DFT results

[LAK on r2SCAN geometries] α-Ga₂O₃ (R-3c) with a 2.08% H fraction on the O sublattice (1.3×10²¹ cm⁻³), periodic neutral impurities, r2SCAN lattice of the undoped host, spin-orbit coupling neglected (remark: the same calculation in HSE06 missed its lab check; the mass is rough, as the band is strongly mixed): optical effective mass of electrons m*_opt = 0.675 m₀, unscreened free-carrier plasma energy = 1.63 eV